Compound & Case & Functional & Remark & ¹⁷O C_Q [MHz] & η (EFG) \\
\hline
a-InGaZnO4 (cooling rate 270 K/ps) & O atom (of a hydroxyl; neighbours Zn at 2.06 Å (which has 4 O), In at 2.11 Å (5 O), Zn at 2.26 Å (5 O); H at 0.978 Å; 0.98 Å from the defect) at interstitial H (charge +1; as a hydroxyl; nearest metals Zn at 2.2 Å, Ga at 2.4 Å, Zn at 2.6 Å, Zn at 2.7 Å and In at 2.7 Å) & r2SCAN & such values missed their lab check; a learned potential made the glass; the sign means little, as η is near 1 & -5.40 & 0.91 \\